Simulation summary

ScAl₂InO₆ (space group R3), neutral In-on-Sc antisite defect (InSc), 40-atom cell, chemical potentials of the pure elements | r2SCAN | formation enthalpy 5.05 eV
Ge3N4 (space group I-43d), neutral N vacancy, 28-atom cell, Ge-rich | PBEsol (remark: doubtful: it includes the strain energy of another functional's geometry) | formation enthalpy 2.28 eV
double perovskite Sr₂AlTaO₆, neutral Li interstitial (Liᵢ), 40-atom cell, chemical potentials of the pure elements | PET-OMAD-S (machine-learned potential) | formation enthalpy 1.17 eV
ordered Hf₀.₈Zr₀.₂N (space group Cm), neutral Hf vacancy defect (VHf) (site 1 of 4), 30-atom cell, chemical potentials of the pure elements | PBEsol | formation enthalpy 3.35 eV
SnPbSi₄Ge₆ (space group Pm), neutral interstitial Pb (Pbᵢ), 24-atom cell, chemical potentials of the pure elements | r2SCAN (remark: doubtful: it includes the strain energy of another functional's geometry) | formation enthalpy 3.69 eV
L12 Pd₃Fe, neutral Fe-on-Pd antisite defect (FePd), 32-atom cell, Pd-rich growth conditions | LDA (remark: doubtful: it includes the strain energy of another functional's geometry) | formation enthalpy 0.46 eV
MgAgSb (space group I-4m2), neutral Mg vacancy defect (VMg), (001) biaxial strain ε = +1.2%, 24-atom cell, relative to the pure elements | LDA (remark: doubtful: it includes the strain energy of another functional's geometry) | formation enthalpy 1.34 eV
HfPtSi (space group F-43m), neutral interstitial Si (Siᵢ), 24-atom cell, chemical potentials of the pure elements | PET-OMAD-S+D3(BJ) (machine-learned potential) | formation enthalpy 2.42 eV
HfTiPtSe₆ (space group P3m1), neutral Ti vacancy defect (VTi), 36-atom cell, chemical potentials of the pure elements | MACE-MPA-0 (machine-learned potential) (remark: doubtful: it includes the strain energy of another functional's geometry) | formation enthalpy 4.66 eV
SiGe (space group P63mc), neutral Ge vacancy (site 2 of 2), 32-atom cell, Si-rich | MS2 (remark: doubtful: it includes the strain energy of another functional's geometry) | formation enthalpy 2.93 eV
ordered Zr₀.₅Ti₀.₅Si (space group Pmn2₁), neutral N interstitial (Nᵢ), 32-atom cell, chemical potentials of the pure elements | r2SCAN (remark: doubtful: it includes the strain energy of another functional's geometry) | formation enthalpy 0.35 eV
ordered W₀.₅Mo₀.₅Te₂ (space group P-6m2), neutral interstitial Te (Teᵢ), (0001) biaxial strain ε = -1.5%, 24-atom cell, relative to the pure elements | r2SCAN (remark: doubtful: it includes the strain energy of another functional's geometry) | formation enthalpy 4.67 eV
CoNi (space group R-3m), neutral Co vacancy defect (VCo), 32-atom cell, Ni-rich growth conditions | MACE-MPA-0 (machine-learned potential) | formation enthalpy 1.64 eV
HfSeTe, neutral Te vacancy in a sheet, under +4.8% of biaxial strain in its plane, 36-atom cell, from the pure elements | WC (remark: doubtful: it includes the strain energy of another functional's geometry) | formation enthalpy 2.44 eV
ordered AlSb₀.₇₅P₀.₂₅ (space group P-42m), neutral interstitial Sb (Sbᵢ), (001) biaxial strain ε = -1%, 32-atom cell, relative to the pure elements | PET-OMat-S (machine-learned potential) | formation enthalpy 3.00 eV
Rb₃AuO₂ (space group R-3c), neutral O vacancy defect (VO), 24-atom cell, chemical potentials of the pure elements | MACE-MPA-0 (machine-learned potential) | formation enthalpy 3.30 eV